Simulation summary

Y2ScAlO6 (P21/c) by r2SCAN → maximum phonon wavenumber 721 cm⁻¹, maximum ωLO(Γ) 721 cm⁻¹, centroid of the phonon DOS 372 cm⁻¹, equivalent Debye temperature for the first phonon frequency moment 713 K, largest gap in the vibrational density of states (VDOS) 15 cm⁻¹, zero-point energy correction 69.1 meV per atom
AgZn(SO4)2 (C2/m) by r2SCAN (remark: has imaginary modes; may be too low, without LO-TO splitting) → maximum phonon wavenumber 1207 cm⁻¹
Mg4MnTe4Se (I-4) by r2SCAN+rVV10 → maximum phonon wavenumber 302 cm⁻¹, maximum ωLO(Γ) 295 cm⁻¹, centroid of the phonon DOS 159 cm⁻¹, equivalent Debye temperature for the first phonon frequency moment 306 K, largest gap in the vibrational density of states (VDOS) 52 cm⁻¹, zero-point energy correction 29.6 meV per atom
β-Li3PO4 (Pmn21) by r2SCAN → maximum phonon wavenumber 1138 cm⁻¹, maximum ωLO(Γ) 1138 cm⁻¹, centroid of the phonon DOS 499 cm⁻¹, equivalent Debye temperature for the first phonon frequency moment 957 K, largest gap in the vibrational density of states (VDOS) 271 cm⁻¹, zero-point energy correction 92.7 meV per atom
VO2Te (C2/m) by r2SCAN+U (remark: has imaginary modes; may be too low, without LO-TO splitting) → maximum phonon wavenumber 502 cm⁻¹
MgZnS2 (Pmn21) by r2SCAN → maximum phonon wavenumber 416 cm⁻¹, maximum ωLO(Γ) 416 cm⁻¹, centroid of the phonon DOS 230 cm⁻¹, equivalent Debye temperature for the first phonon frequency moment 441 K, largest gap in the vibrational density of states (VDOS) 14 cm⁻¹, zero-point energy correction 42.8 meV per atom
CaLa2RhO6 (P21/c) by r2SCAN (remark: may be too low, without LO-TO splitting) → maximum phonon wavenumber 643 cm⁻¹
MnGeSe3 (R-3) by r2SCAN+rVV10 → maximum phonon wavenumber 304 cm⁻¹, centroid of the phonon DOS 150 cm⁻¹, equivalent Debye temperature for the first phonon frequency moment 287 K, largest gap in the vibrational density of states (VDOS) 35 cm⁻¹, zero-point energy correction 27.9 meV per atom, constant-volume specific heat capacity at 298 K 0.325 J/g·K
HgCd3O4 (Pmn21) by r2SCAN (remark: may be too low, without LO-TO splitting) → maximum phonon wavenumber 486 cm⁻¹
CuCrO2 (R-3m) by r2SCAN+U → maximum phonon wavenumber 745 cm⁻¹, maximum ωLO(Γ) 744 cm⁻¹, centroid of the phonon DOS 377 cm⁻¹, equivalent Debye temperature for the first phonon frequency moment 724 K, largest gap in the vibrational density of states (VDOS) 7 cm⁻¹, zero-point energy correction 70.2 meV per atom
Bi2MgSe4 (R-3m) by r2SCAN+rVV10 → maximum phonon wavenumber 277 cm⁻¹, maximum ωLO(Γ) 277 cm⁻¹, centroid of the phonon DOS 120 cm⁻¹, equivalent Debye temperature for the first phonon frequency moment 231 K, largest gap in the vibrational density of states (VDOS) 0 cm⁻¹, zero-point energy correction 22.4 meV per atom
CaAu5 (F-43m) by r2SCAN → maximum phonon wavenumber 218 cm⁻¹, centroid of the phonon DOS 89 cm⁻¹, equivalent Debye temperature for the first phonon frequency moment 172 K, largest gap in the vibrational density of states (VDOS) 22 cm⁻¹, zero-point energy correction 16.6 meV per atom, constant-volume specific heat capacity at 298 K 0.143 J/g·K
Sc2CrIr5B2 (P4/mbm) by r2SCAN (remark: may be too low, without LO-TO splitting) → maximum phonon wavenumber 701 cm⁻¹
Sm4Ge3S12 (R3c) by r2SCAN → maximum phonon wavenumber 427 cm⁻¹, maximum ωLO(Γ) 427 cm⁻¹, centroid of the phonon DOS 207 cm⁻¹, equivalent Debye temperature for the first phonon frequency moment 397 K, largest gap in the vibrational density of states (VDOS) 67 cm⁻¹, zero-point energy correction 38.5 meV per atom
SmScSi (I4/mmm) by r2SCAN → maximum phonon wavenumber 285 cm⁻¹, centroid of the phonon DOS 169 cm⁻¹, equivalent Debye temperature for the first phonon frequency moment 325 K, largest gap in the vibrational density of states (VDOS) 0 cm⁻¹, zero-point energy correction 31.5 meV per atom, constant-volume specific heat capacity at 298 K 0.314 J/g·K
zincblende BeSe (F-43m) by r2SCAN → maximum phonon wavenumber 611 cm⁻¹, maximum ωLO(Γ) 574 cm⁻¹, centroid of the phonon DOS 326 cm⁻¹, equivalent Debye temperature for the first phonon frequency moment 625 K, largest gap in the vibrational density of states (VDOS) 223 cm⁻¹, zero-point energy correction 60.6 meV per atom